Calculated properties

* layered perovskite Sr5Ti4O13 (Ruddlesden-Popper type) with Pb occupying 1 of the Sr sites in every 2 formula units, relaxed to zero stress, space group P1, axes of the undistorted Ruddlesden-Popper cell, a ≤ b: PBEsol on r2SCAN+rVV10 geometries (remark: not checked against measurements) average a-axis dynamical effective charge of strontium 2.51 e, average Sr Born charge Z* parallel to b 2.52 e, mean strontium Born dynamical charge along c 2.61 e, average a-axis dynamical effective charge of lead 3.33 e, average Pb Born charge Z* parallel to b 3.27 e, mean lead Born dynamical charge along c 4.14 e